First-principles data

* ilmenite-type CuVO3 (R-3): HSE06 with spin–orbit coupling n_i(900 K) 4.6e+17 cm^-3
* CaAu2F8 (I422), at 300 K: DFT-r2SCAN phonon frequency below which 50% of the heat is carried 37 cm⁻¹, phonon frequency below which 90% of the heat is carried 117 cm⁻¹
* BaTh(PO4)2 (C2/c): DFT-r2SCAN maximum phonon frequency 1148 cm⁻¹, frequency of the uppermost LO branch as q → 0 1148 cm⁻¹, average phonon frequency 451 cm⁻¹, Debye characteristic temperature from the first moment of the phonon spectrum 866 K, largest gap in the vibrational density of states (VDOS) 300 cm⁻¹, phonon zero-point energy E_ZP 83.9 meV per atom
* Sr2LuRuO6 (P21/c), at 300 K: DFT-r2SCAN lattice thermal conductivity along the a axis within a single 100 nm grain 2.5 W/m·K, intragranular κ_lat along the b axis (grain size 100 nm) 2.5 W/m·K, lattice contribution to the thermal conductivity along c within one grain of size 100 nm 2.5 W/m·K
* MgCoTeO6 (P-31c): r²SCAN+U per-axis rms displacement of Mg atoms from equilibrium at 0 K 0.053 angstrom, per-axis rms displacement of Co atoms from equilibrium at 0 K 0.034 angstrom, per-axis rms displacement of Te atoms from equilibrium at 0 K 0.029 angstrom, per-axis rms displacement of O atoms from equilibrium at 0 K 0.052 angstrom
* MgTa2S4 (Imm2): DFT-r2SCAN (remark: signs depend on the cell's orientation) piezoelectric tensor component e15 -0.09 C/m², piezoelectric tensor component e24 -0.14 C/m², piezoelectric tensor component e31 -0.24 C/m², piezoelectric tensor component e32 -0.08 C/m², piezoelectric tensor component e33 0.07 C/m²
* Ga4SnSb2Te (I-42m), holes: r²SCAN with spin–orbit coupling (remark: The undoped crystal's own electrons and holes change the coefficient by 10 μV/K or more up to 10¹⁸ per cm³ at 600 K and up to 10¹⁹ at 900 K, and the second set's often at heavier doping and lower temperature too. Those values, of which some even have their sign reversed, hang on the gap, and on giving electrons and holes the same relaxation time. r2SCAN usually makes a gap too narrow. HSE06 gives these bands a gap of 0.63 eV) Seebeck coefficient at 300 K and a carrier concentration of 1e+18 cm⁻³ 395 uV/K, Seebeck coefficient at 300 K and a carrier concentration of 1e+19 cm⁻³ 207 uV/K, Seebeck coefficient at 300 K and a carrier concentration of 1e+20 cm⁻³ 72 uV/K, Seebeck coefficient at 300 K and a carrier concentration of 1e+21 cm⁻³ 29 uV/K
* SrNi2Si (Pmmn): DFT-r2SCAN RMS atomic displacement (Si, a axis, 298 K) 0.072 angstrom, Si rms displacement from equilibrium along b, ⟨u_b²⟩^(1/2), at 298 K 0.080 angstrom, rms displacement of Si along c at 298 K 0.107 angstrom
* calcium-ferrite-type CaGa2O4 (Pnma), electrons: r²SCAN with spin–orbit coupling (PF/τ)_max (300 K) 2.4 ×10¹⁰ W/(m K² s), (PF/τ)_max (600 K) 6.5 ×10¹⁰ W/(m K² s), (PF/τ)_max (900 K) 12 ×10¹⁰ W/(m K² s)
* Ba2HgS3 (Pnma), at 300 K: r²SCAN+rVV10 phonon frequency below which 50% of the heat is carried 30 cm⁻¹, phonon frequency below which 90% of the heat is carried 89 cm⁻¹
* WO2(TeO3) (Cc): DFT-r2SCAN (remark: signs depend on the cell's orientation) piezoelectric strain tensor component d11 71.0 pC/N, piezoelectric strain tensor component d12 -6.4 pC/N, piezoelectric strain tensor component d13 -17.9 pC/N, piezoelectric strain tensor component d15 71.9 pC/N, piezoelectric strain tensor component d24 6.1 pC/N, piezoelectric strain tensor component d26 20.2 pC/N
* YAuTe2 (R3m): r²SCAN+rVV10 (remark: without LO-TO splitting) highest-frequency Γ mode without LO–TO splitting 168 cm⁻¹
* orthorhombic AgGaS2: DFT-r2SCAN per-axis rms displacement of Ag atoms from equilibrium at 298 K 0.165 angstrom, per-axis rms displacement of Ga atoms from equilibrium at 298 K 0.104 angstrom, per-axis rms displacement of S atoms from equilibrium at 298 K 0.112 angstrom
* Mg2PdF8 (C2/m), at 300 K: DFT-r2SCAN phonon thermal conductivity along the a axis 5.3 W/m·K, b-axis lattice thermal conductivity 7.5 W/m·K, lattice thermal conductivity along the c axis 5.7 W/m·K
* K2S (Fm-3m), at 300 K: r²SCAN+rVV10 frequency ω at which the normalized cumulative κ_L of 100 nm grains reaches 50% 70 cm⁻¹, frequency ω at which the normalized cumulative κ_L of 100 nm grains reaches 90% 131 cm⁻¹
* MgBe2Te3 (Cc): r²SCAN+rVV10 phonon free energy at 50 K 43 meV per atom, phonon free energy at 100 K 39 meV per atom, phonon free energy at 200 K 21 meV per atom, phonon free energy at 298 K -6 meV per atom, phonon free energy at 600 K -129 meV per atom, phonon free energy at 1000 K -349 meV per atom